DFT results

## Ag3MnF7, (010) film, about 11 Å thick (on the ordered crystal's own axes)
PBEsol results
magnetization M: 0.3 μB per atom

## SrLaCoH6 in F-43m, No. 216, (110) facet, 7.7 Å film
HISS results
remark: doubtful
magnetization M: 0.2 μB per atom

## FeCoNi4 in Pmm2, (110) surface, 4.0 Å film
SOGGA results
magnetization M: 1.3 μB per atom

## SrCoAsO6 in P312, No. 149, (11-20) facet, 7.3 Å film
GAM results
magnetization M: 0.2 μB per atom

## MnRhP in Pnma, (001) surface, 14.0 Å film
rMS-RPBEl results
magnetization M: 1.1 μB per atom

## LaCrF6 in Fm-3m, No. 225, (001) facet, 12.6 Å film
PBEsol results
magnetization M: 0.4 μB per atom

## CoPbO6At in P312, No. 149, (11-20) facet, 7.8 Å film
SOGGA results
magnetization M: 0.1 μB per atom

## MnFe2Co8Ni in Cmm2, No. 35
HSE06 results
magnetization M: 2.1 μB per atom